{"formula": "B8C4SeS3", "sg": "C2", "xc": "MACE-MPA-0 (machine-learned potential)", "formation energy [eV/atom]": -0.05}
{"formula": "rhombohedral Al2InP3", "sg": "R3", "case": "lead at the aluminum position (Pb_Al) (site 1 of 2), on 1 of 16 sublattice sites", "xc": "hybrid DFT (HSE06)", "calculated largest gap near E_F [eV]": 1.119, "calculated occupied-unoccupied gap [eV]": 0.455, "total spin moment m_s of the cell [μB]": 1, "max. atomic spin moment m_s [μB]": 0.172}
{"formula": "monoclinic PtPd8Cu2", "sg": "C2/m", "xc": "DFT (r2SCAN)", "density [g/cc]": 12.28, "average distance from each atom to its closest neighbor [angstrom]": 2.668, "lattice constant a [angstrom]": 13.88, "lattice constant b [angstrom]": 3.886, "unit-cell parameter c [angstrom]": 6.112, "conventional unit-cell parameter β [°]": 105.6}
{"formula": "orthorhombic Y2FrF7", "sg": "Cmmm", "case": "oxygen at the fluorine position (O_F) (site 2 of 3), on 1 of 21 sublattice sites", "xc": "hybrid DFT (HSE06)", "lattice constant a [angstrom]": 7.012, "lattice constant b [angstrom]": 11.71, "unit-cell parameter c [angstrom]": 4.440, "⟨d⟩ from the doped site to its 2 NNs [angstrom]": 2.281, "change in cell volume per atom [%]": 0.528}
{"formula": "tetragonal NiAlRh2Mo4", "sg": "P4/mmm", "xc": "DFT (r2SCAN)", "atomic volume [Å3/atom]": 14.3}
{"formula": "tetragonal Fe5Ga3N", "sg": "I4mm", "xc": "DFT (PBEsol)", "calculated band-gap energy [eV]": 0.00}
{"formula": "rhombohedral Pb3Ba(0001) surface", "sg": "R-3m", "case": "22.9 Å thick layer", "xc": "DFT (LDA)", "electronic density of states near the Fermi level (within about 0.2 eV) [states/eV per atom]": 0.484}
{"formula": "CaMg2Cu2", "sg": "Cmc21", "case": "(110) surface, 8.1 Å film", "xc": "DFT (r2SCAN)", "average distance from each atom to its closest neighbor [angstrom]": 2.598, "film thickness (nucleus to nucleus) [angstrom]": 8.061, "smallest interatomic separation [angstrom]": 2.451}